ZrTiO4 [Pmmm] by r²SCAN → direction-averaged hole mass m_h (harmonic mean) 2.214 m₀
CdPb5S6 [Cmm2] by GGA-PBEsol (remark: doubtful: the gap is so narrow that the bands may be inverted) → direction-averaged hole mass m_h (harmonic mean) 0.260 m₀
Tl3GeF7 [P4/mbm], +1.6% biaxial strain in the (001) plane, other dimensions held by r²SCAN → direction-averaged hole mass m_h (harmonic mean) 1.232 m₀, ΔE vs. the undeformed cell 0.898 meV per atom, mean biaxial stress (tension positive) 1.134 GPa
trigonal ordered W₀.₅Mo₀.₅SSe [P3m1], at p = 1 GPa by GLLB-SC → direction-averaged hole mass m_h (harmonic mean) 0.794 m₀
rhombohedral sodium tantalum oxide (NaTaO₃) [R3̄] by GGA-PBEsol (remark: doubtful) → direction-averaged hole mass m_h (harmonic mean) 2.341 m₀
trigonal ordered Al₀.₇₅Ga₀.₂₅N [P3m1], at p = 4.5 GPa by GGA-PBE → direction-averaged hole mass m_h (harmonic mean) 0.786 m₀
Al4PAs3 [Pmm2] by GGA-PBE (remark: doubtful) → direction-averaged hole mass m_h (harmonic mean) 0.282 m₀
tetragonal ordered Cd₀.₂Mg₀.₈O [I4̄m2], (001) plane strained biaxially by +1.6% by GGA-PBEsol (remark: doubtful) → direction-averaged hole mass m_h (harmonic mean) 1.451 m₀
ZnHfO3 [R3c], +1% biaxial strain in the (11-20) plane by GGA-PBEsol → direction-averaged hole mass m_h (harmonic mean) 2.048 m₀
gamma-HAlO₂ [Cmc2₁], +1.6% (010) biaxial strain, out-of-plane dimension fixed by PBE+D3(BJ) (remark: doubtful) → direction-averaged hole mass m_h (harmonic mean) 1.121 m₀
tetragonal Li₂Be₂SiS [P4mm] by GGA-PBE → direction-averaged hole mass m_h (harmonic mean) 0.553 m₀
Li3Cu5O4 [C2], on the lattice of In3Cu5O4 by PBEsol+U+D3(BJ) (remark: doubtful: a control may not isolate what it is meant to, or may not be quite as described) → direction-averaged hole mass m_h (harmonic mean) 2.293 m₀
tetragonal lithium silver chloride (LiAgCl₂) [P4/mmm] by GGA-PBEsol → direction-averaged hole mass m_h (harmonic mean) 0.581 m₀, arithmetic mean of the Voigt and Reuss shear moduli 13.14 GPa, Young's modulus (Voigt–Reuss–Hill average) 36.04 GPa, stiffness matrix element C11 63.70 GPa, stiffness matrix element C12 41.46 GPa
cubic SrF₂, +1.5% (001) biaxial strain, out-of-plane dimension fixed by PBE+D3(BJ) → direction-averaged hole mass m_h (harmonic mean) 2.276 m₀, ΔE vs. the undeformed cell 2.966 meV per atom, mean biaxial stress (tension positive) 2.274 GPa
hexagonal BN by optB88-vdW (remark: doubtful) → direction-averaged hole mass m_h (harmonic mean) 0.984 m₀
monoclinic GeSi₂O₆ [C2], (001) plane strained biaxially by -1% by GGA-PBE (remark: doubtful) → direction-averaged hole mass m_h (harmonic mean) 3.617 m₀